Simulation summary

r²SCAN+rVV10 predicts that CaF₂(110) with a Rh(001) overlayer has a spacing of 2.51 Å.
r²SCAN+rVV10 predicts that Ti-terminated Ti₂AlN(0001) with a Ti(0001) overlayer has a spacing of 2.45 Å.
r²SCAN+rVV10 gives Rh(001) on Al-ended Ti2AlC(0001) (211 MAX structure) a spacing of 1.72 Å.
r²SCAN+rVV10 predicts that Sb(0001) on Mg2SiO4(100) (olivine structure) has a spacing of 2.55 Å.
r²SCAN+rVV10 predicts that corundum-type Al₂O₃(112̄0) with a V(110) overlayer has a spacing of 1.51 Å.
r²SCAN+rVV10 predicts that AlF₃(011̄2) with a CuAu(101) overlayer has a spacing of 1.83 Å.
r²SCAN+rVV10 gives ZrSi₂(111) with a Pd(111) overlayer a spacing of 1.43 Å.
r²SCAN+rVV10 predicts that ZnF₂(110) with an Al₃Sc(111) overlayer has a spacing of 1.52 Å.